Computed values

tetragonal Mo₅Si₃ (space group I4/mcm, tetragonal); PBEsol (remark: not checked against measurements); spin-summed Fermi surface area 19.7 Å⁻²; average Fermi velocity 3.60 ×10⁵ m/s; density of states at the Fermi level 0.531 states/(eV atom)
self-trapped holes (a peroxide at charge +2) in amorphous In-Ga-Zn oxide (In:Ga:Zn = 3:1:2), on atoms within a few Å of an O site at the top of the valence band, originally bonded to Zn at 1.86 Å, Zn at 1.92 Å, Zn at 1.96 Å; HSE06 (relaxed in HSE06) (remark: a learned potential made the glass; not checked against measurements, and a related check on crystals missed; one site in one model); transition level ε(2+/0) measured down from the CBM 1.31 eV; transition level ε(2+/+) measured down from the CBM 1.13 eV; transition level ε(+/0) measured down from the CBM 1.49 eV; transition level ε(2+/0) measured from the VBM 0.88 eV; transition level ε(2+/+) measured from the VBM 1.06 eV; transition level ε(+/0) measured from the VBM 0.70 eV
zinc blende GaN with Mg on 8.33% of the cation sites and Zr on 8.33% of the cation sites, stress-free, one quasi-random Ga40Mg4Zr4N48 cell; PBEsol (remark: not checked against measurements); total energy relative to the wurtzite structure 17.4 meV per formula unit
P42/nmc ZrO₂ containing 12.5 cation% Gd, 6.25 cation% Ti and compensating vacancies on 3.12% of O sites, fully relaxed, single Zr₂₆Gd₄Ti₂O₆₂ SQS; HSE06 (remark: the same calculation in r2SCAN+rVV10 missed its lab check; the tetragonal cell is distorted, and is tetragonal only on average; the cell is held, and may deform if free); mean static k value at fixed strain 32.0; lowest principal low-frequency permittivity at constant strain, electronic plus ionic 26.7; intermediate principal static dielectric constant at constant strain 33.5; maximum principal static dielectric constant, strain-clamped 35.8
bare ruthenium(0001), (ethylcyclopentadienyl)(pyrrolyl)ruthenium adsorbed on a full inhibitor layer of acetic acid (bound by AcOH → C2H3O2* + ½ H2; 7.6 per nm²), lateral cell area 1.57 nm², under 10 Pa of gas; transition-state theory on rev-vdW-DF2//r2SCAN+rVV10 (remark: not checked against measurements; with estimated vibrations); log10 of the equilibrium site occupancy (fraction of sites) by the intact molecule at 250 °C, neglecting reactions -10.5
a free-standing (011) film of 8 cation layers cut from polar orthorhombic (Pca21) Hf0.5Zr0.5O2, polar axis c, Hf and Zr in alternate planes, in-plane lattice relaxed, with areas as cut, with 1 × (OH⁻ added on the positive face and H⁺ added on the negative face) per 37 Å² cell; one-shot HSE06 on r2SCAN+rVV10 orbitals and geometries (remark: not checked against measurements; sensitive to the arrangement of H; the k-mesh can miss a band edge); electron affinity of the P+ face measured from the bulk E_C 2.27 eV; bulk-based EA of the negatively polarized surface 1.27 eV
the gas-phase ion-pair formation e⁻ + SiCl2(OMe) → SiCl2⁻ + OCH3⁺ (rearranged) + e⁻; B2GP-PLYP-D3(BJ)//ωB97X-D3(BJ) (remark: not checked against measurements); thermochemical threshold at 0 K 9.11 eV
the aqueous conversion of [VO(O2)(H2O)4]⁺ (distorted pentagonal bipyramidal, singlet, ligand bound by 2 O) to [VO(O2)(H2O)3]⁺ (pentagonal pyramidal, singlet, ligand bound by 2 O), balanced by liquid water; ligand, in any protonation state: peroxide; PBE0-D3(BJ)/SMD//B3LYP-D4 with no outer waters (remark: not checked against measurements); standard free energy change ΔG° at 25 °C 14.5 kJ/mol
MoCl5 (space group P-1); r2SCAN+rVV10//rev-vdW-DF2 (remark: not checked against measurements; has imaginary modes; open d shells are described poorly without a U); Δ_fH at T = 298 K, harmonic, referenced to Mo(s) + Cl₂(g) at p(Cl₂) = 1 bar -1.085 eV per atom
a Ga dangling bond (backed by three N) near the interface of SiO2 on the polar faces of GaN, 0.7 Å into the GaN from interface 1, the Ga face, (0001), of GaN against SiO2, total charge +1, reaction: Ga-H + H on an anion → bare Ga + H2; HISS (remark: one path at one site in one model; not checked against measurements); forward reaction barrier 0.50 eV; backward barrier 0.21 eV; reaction energy 0.29 eV
cleavage of the Ge–O bond by aqueous F⁻ in the GeH₂(SiH₃)-OH cluster model of SiGe, with 3 extra explicit water molecules and 1 M etchant, via an associative route; ωB97M-V/SMD//B3LYP-D4 (remark: this method missed its lab check; rough, as its top isn't a saddle); Gibbs free energy barrier at 25 °C (largest rise from the reactants or any preceding minimum) 84.1 kJ/mol; log₁₀(k_TST/s⁻¹) per bond (25 °C, [etchant] = 1 M) -1.9; log10 of the dilute-limit bimolecular TST rate constant per bond in M⁻¹ s⁻¹ at 25 °C -1.9
CH₃-terminated amorphous SiO₂ (4.1 Si-CH₃ nm⁻²), O atom (in a molecule with no bond to the surface; bonded to S; one of 2 alike) of intact adsorbed MeSO3H, adsorbed at an areal density of 0.69/nm²; r2SCAN on r2SCAN+rVV10 geometries (remark: one small patch, and a learned potential made the glass); Bader atomic charge q(O) in the electronic ground state -1.33 e; Bader charge of O with the core hole (hole charge included) -0.73 e; number of electrons gained by the adsorbate on core-hole formation from Bader analysis, which overestimates the charge transfer 0.08; peak-to-peak variation of the initial-state oxygen 1s shift among like atoms 0.05 eV
W substituting for Ga, with H added, near the a-Al₂O₃/a-InGa₃Zn₂O₈ interface, d_int = 0.6 Å (in a-InGa₃Zn₂O₈, from interface #1); HISS (remark: one site in one model; one charge is only metastable; the passivant doesn't stay bonded at the defect; includes a wider rearrangement of the stack; an unsure charge correction; the same calculation in HSE06 missed its lab check); thermodynamic charge-state transition energy (+4/+3) measured from the valence band top of amorphous InGa₃Zn₂O₈ 6.01 eV
amorphous Si3N4 with 4.3 NH2 and 4.3 NH per nm², reaction NH2* + Hthd → thd* + NH3 (Hthd = 2,2,6,6-tetramethyl-3,5-heptanedione (enol)), 2.33 nm² cell, gas at 10 Pa; transition-state theory on ωB97M-V//r2SCAN+rVV10 (remark: r2SCAN+rVV10 missed its lab check on sticking probabilities; a higher saddle may lie on the way; an upper limit; its edge-sharing tetrahedra may be unusually reactive; one patch of a glass that a learned potential made; the slab has a lower form); base-10 logarithm of the per-site net rate in s⁻¹ at 150 °C, assuming no competing reactions -5.2; base-10 logarithm of the per-site net rate in s⁻¹ at 250 °C, assuming no competing reactions -4.7; base-10 logarithm of the per-site net rate in s⁻¹ at 350 °C, assuming no competing reactions -4.3; base-10 logarithm of the per-site net rate in s⁻¹ at 450 °C, assuming no competing reactions -4.0
reaction Ni(cyclo[C(CHCH3)CHCHCHCH])(EtCp)* → Ni(EtCp)* + cyclo[C(CHCH3)CHCHCHCH]* on Ni/Si-terminated NiSi(111); harmonic transition-state theory on r2SCAN+rVV10//rev-vdW-DF2 (remark: the same calculation in rev-vdW-DF2 missed its lab check on barriers; the barrier may be far too high, as the path may not begin at the reactant's lowest pose); log₁₀ of the forward rate constant k_f (s⁻¹) at 200 °C 7.1; log₁₀ of the forward rate constant k_f (s⁻¹) at 300 °C 8.4; log₁₀ of the forward rate constant k_f (s⁻¹) at 400 °C 9.3; log10 of the reverse reaction rate per site in s⁻¹ at unit coverages and 300 °C -2.7
H-covered Si(001)-2×1, reaction H(g) + H* → H2(g) (abstraction by a radical) at a surface Ge atom next to Ge, 2.36 nm² cell; r2SCAN+rVV10; ZPE correction to the reaction energy, separated reactants → separated products 0.07 eV
C1 Si1 (space group P6₃mc, hexagonal), Al_Si at a triple Shockley stacking fault (3SSF) of type (5,3) on (0001), polytype 4H, Zhdanov numbers along the outward normal of the Si face, net charge -1; PBEsol on rescaled r2SCAN geometries (VASP) (remark: not checked against measurements; uncertain by about 0.01 eV from the potential step across the fault); segregation energy (on the site nearest the fault plane, negative if bound, from the bulk's hexagonal site, from the side of the polar fault on which the guest's energy is lower) 0.137 eV; segregation energy (on the lowest site near the fault, negative if bound, from the bulk's hexagonal site, from the side of the polar fault on which the guest's energy is lower) 0.068 eV
polar Pca2₁ phase of HfO₂ with 6.25 cat.% Lu and 6.25 cat.% Ta, mechanically free, single SQS configuration Hf₂₈Lu₂Ta₂O₆₄, uniform polarization flip, spacer layers turn polar and polar layers turn into spacers; PBEsol (remark: the same calculation in r2SCAN+rVV10 missed its lab check; another path to the same state is lower; real films switch at far lower fields); E_c,int from the path's maximum slope, forward direction 15.5 MV/cm; backward intrinsic coercive field (maximum-slope estimate from the switching path) 15.1 MV/cm
clean (111) surface of rhodium, C atom (bonded to 3 H and C; C-C 1.50 Å) of intact adsorbed acetylacetone (enol), adsorbed at an areal density of 1.01/nm²; r2SCAN ΔSCF on r2SCAN+rVV10 geometries (remark: not checked against measurements); core-level C 1s binding-energy shift (relative to C bonded to 3 H and C in gaseous Hacac, 1.49 Å from its heavy neighbour, after adding the adsorbate-free surface's work function) -1.56 eV; initial-state part of the C 1s shift (relative to C bonded to 3 H and C in gaseous Hacac, 1.49 Å from its heavy neighbour, after adding the adsorbate-free surface's work function) 0.88 eV; final-state (screening) part of the C 1s shift (relative to C bonded to 3 H and C in gaseous Hacac, 1.49 Å from its heavy neighbour, after adding the adsorbate-free surface's work function) -2.44 eV
wurtzite AlN (space group P6₃mc, hexagonal), palladium interstitial defect (Pdᵢ); r2SCAN (remark: the spin is unsure; a lower state may be missing); number of singly occupied orbitals in the +4 charge state 0.0; number of singly occupied orbitals in the +3 charge state 1; number of singly occupied orbitals in the +2 charge state 2; number of singly occupied orbitals in the +1 charge state 1; number of singly occupied orbitals in the 0 charge state 0.0; number of singly occupied orbitals in the -2 charge state 0.0
a-In-Zn-O (In:Zn = 1:5) containing an H_i defect, number of atoms: 150, sample index: 1; r2SCAN (remark: a learned potential made the glass; not checked against measurements); mean O-site energy relative to the most stable form identified, over all O sites, +1 charge state 0.77 eV; energy scatter (1σ) over all O sites, charge +1 0.34 eV
solid Ti(C15H28N3)(NMe2)3 (C15H28N3 has SMILES CN(C)C(=NC1CCCCC1)[N-]C1CCCCC1), P21/c molecular crystal with 4 formula units in the primitive unit cell; rev-vdW-DF2 (remark: this method missed its lab check on differences between like compounds; probably too high, as the crystal has no thermal expansion or disorder); ΔS_sub(298 K, 1 bar) 269 J/(mol K)
reaction Co(acac)3* + H* → Co(acac)2* + Hacac* on Al/Co-terminated CoAl(110), Hacac: acetylacetone (enol), acac: acetylacetonate; harmonic transition-state theory on RPBE//rev-vdW-DF2 (remark: DFT didn't follow the whole path); log10 of the reverse reaction rate per site in s⁻¹ at unit coverages and 300 °C 5.6
the gas-phase dissociative ionization e⁻ + SbH2(NH2) → SbH(NH2) + H⁺ + 2 e⁻; B2GP-PLYP-D3(BJ)//ωB97X-D3(BJ) (remark: not checked against measurements); thermochemical threshold at 0 K 16.18 eV